r²SCAN run on O_i in amorphous InGaZnO4 with a low mass density of 5.53 g/cm³, at a site where it rests at charge 0 as a peroxide ion, with O bonded to Zn at 2.00 Å, Ga at 2.05 Å, In at 2.38 Å, and O bonded to Zn at 1.97 Å, Zn at 2.11 Å (remark: a learned potential made the glass; not checked against measurements, and a related check on crystals missed; the RPA puts such levels lower in energy; one site in one model; includes a lasting rearrangement of the glass) finished: (0/-2) transition level below the conduction band = 0.89 eV